Formula & Space group & System & Functional & Remark & Result \\
\hline
an N vacancy with added F near the interface of Al2O3 on GaN(0001) & - & 1.5 Å into the GaN from interface 1, the Ga face, (0001), of GaN against Al2O3 & hybrid DFT (HSE06) & one site in one model; a metastable level; this method missed its lab check & (+2/+1) charge transition level above the VBM of GaN 2.60 eV; (+1/0) charge transition level above the VBM of GaN 1.81 eV \\
gas-phase dissociation GaMe2(NiPr2)⁺ → GaMe2⁺ + NiPr2 & - & - & ωB97M-V//ωB97X-D3(BJ) & not checked against measurements & dissociation energy D_0 2.22 eV \\
m-HfO2 & - & nickel at an interstitial site, charge +3, spin 1/2, about C1 symmetry, nucleus: Ni with 4 O at 1.83 Å and 2 Hf at 2.56 to 2.61 Å, part of the defect and with the most spin & hybrid DFT (HSE06) & - & integrated spin magnetization in the atom's Voronoi volume 0.960 electrons; site-projected net spin of s character (PAW sphere) 0.025 electrons; N_p↑ − N_p↓ in the atom's PAW sphere 0.005 electrons; d-orbital spin population in the atom's PAW sphere 0.904 electrons \\
formation of [Ga(C2H7NO)(H2O)4]³⁺ from [Ga(H2O)6]³⁺ and C2H7NO in aqueous solution with release of 2 H2O & - & ligand, in any protonation state: ethanolamine & ωB97M-V/C-PCM//B3LYP-D4 with no outer waters & the same calculation in ωB97M-V/SMD missed its lab check & log10 of the association constant at 25 °C 12.7 \\
the aqueous cleavage of the Sn-O bond of Sn(CH3)(OH)2-OSn(OH)2CH3 (a cluster model of a tin-oxo resist) by H2PO4⁻ & - & 3 further explicit waters, etchant at 1 mol/L, a path on which the metal first binds the new group & PBE0-D3(BJ)/SMD//B3LYP-D4 & this method missed its lab check; the vibrations don't confirm a saddle; includes the metal's uptake of water; the metal may hold too few waters; forms with a further bridge, which can be much lower, were left out & first transition-state free energy referenced to the reactants at infinite separation (tin–oxygen bond formation, 25 °C) -4.6 kJ mol⁻¹ \\
amorphous phase of In-Ga-Zn-O with 2:1:3 cation stoichiometry & - & O atom (bonded to 4 In; 3.81 Å from the defect) at interstitial H (charge +1; as a hydroxyl; nearest metals Zn at 2.3 Å, In at 2.3 Å, Zn at 2.4 Å, Ga at 2.7 Å and Zn at 3.0 Å) & HSE06 on r2SCAN geometries & such values missed their lab check; a learned potential made the glass; the sign means little, as η is near 1 & electric quadrupole coupling constant C_Q of the O-17 nucleus 1.49 MHz \\
filled skutterudite LaOs4P12 & Im-3, #204 & r2SCAN structure & LAK + Boltzmann transport with a constant mean free path & not checked against measurements & orbital magnetoresistance with the field perpendicular to the current (three-axis average, field × mean free path = 100 T nm) 0.73 %; orbital magnetoresistance with the field perpendicular to the current (three-axis average, field × mean free path = 1000 T nm) 29 %; three-axis-averaged longitudinal orbital magnetoresistance at Bλ = 100 T·nm 0.50 %; three-axis-averaged longitudinal orbital magnetoresistance at Bλ = 1000 T·nm 21 % \\
TiAl & P4/mmm, #123 & unsupported nanowire of diameter 0.85 nm with its axis along [100], made, indices of the four-atom cell, 14 atoms per repeat, as Al7Ti7 & DFT (r2SCAN) & magnetic here, unlike the bulk, perhaps spuriously & mean relative bond-length change Δd/d_0 on relaxing the ideal bulk-truncated structure -1.9 %; max. NW cross-sectional width (nucleus to nucleus) 7.0 Å \\
interstitial Li in OH-containing a-SiO2 at one OH group per six Si & - & charge +1, mean over cells & DD-PBE0 on r2SCAN geometries & not checked against measurements; the glass is a bond-switching model & migration energy barrier to a distance of 10 Å, referenced to the lowest site 0.83 eV \\
tetragonal (P42/nmc) ZrO2 with La on 3.12% of the cation sites and Cl on 1.56% of the anion sites & - & stress-free, one quasi-random Zr31LaO63Cl cell & DFT (r2SCAN) & the same calculation in r2SCAN+rVV10 missed its lab check; the tetragonal cell is distorted, and is tetragonal only on average; functionals disagree widely & average low-frequency dielectric constant at constant strain 43.1; smallest principal static relative permittivity, strain-clamped 19.2; second-largest principal static permittivity at constant strain 49.8; highest principal component of the static clamped-strain permittivity 60.5 \\
MgO & Fm-3m & vacancy of Mg, charge +1, spin 3/2, about C2v symmetry, nucleus: O with 5 Mg at 2.01 to 2.05 Å, 3.07 Å from the atom with the most spin & r2SCAN on HSE06 geometries & HSE06, which gave the structure, may spread the hole too far; in a test radical the isotropic part was over 25% off the all-electron value & isotropic ¹⁷O hyperfine constant A_iso -3.06 MHz; oxygen-17 anisotropic hyperfine constant b, defined by A∥ = a + 2b 2.30 MHz \\
Mo(110) at a terrace loading of 0.9 Cl/nm² & - & etch step *MoOCl2 + *Cl → MoOCl3(g) (the Mo is an adatom, and takes Cl from the terrace), 1.12 nm² cell & RPBE//r2SCAN+rVV10 & not checked against measurements; a structure isn't fully relaxed; the open-shell product is less sure & ΔE_des of the volatile product from its most stable adsorbed configuration located 2.97 eV \\